{"compound": "Sn_4 on Si(111):CH3, one CH3 per outermost Si atom", "system": "most stable configuration found, no reaction with the surface", "method": "rev-vdW-DF2", "remark": "the same calculation in r2SCAN+rVV10 missed its lab check", "energy gain per atom on clustering of isolated adatoms (positive if clustering is favourable) [eV]": 2.04, "fragmentation energy into adsorbed clusters of 2 and 2 atoms [eV]": 3.81}